C_Si near the SiO2/4H-SiC heterointerface, model 3 with both polar faces, 0.8 Å into 4H-SiC from interface 1, the Si face (0001) against SiO2, site bonded to 3 C + 1 O
functional: TASK
remark: one site in one model; the same calculation in HSE06 missed its lab check
0/-1 CTL referenced to the 4H-SiC VBM: 1.54 eV
-1/-2 CTL referenced to the 4H-SiC VBM: 2.74 eV